{"formula": "TaTiMo2", "sg": "P2/m, no. 10", "xc": "DFT (PBEsol)", "average of the 8 shortest interatomic distances from the Ti site [angstrom]": 2.742}